Calculated properties

Task: estimate the DFT (r2SCAN) result for CoWP₂ (P6₃/mmc).
Answer: intrinsic resistivity at 300 K 26.8 micro-ohm cm

Task: estimate the DFT (PBEsol) result for Ti₃Au (P4/mmm) (ε_biax = +2% in the (001) plane, all other strains zero).
Answer: calculated band-gap energy 0.00 eV
When unstrained Ti3Au (A15, Pm-3n) is measured, the band gap is 0 eV (a metal, no gap).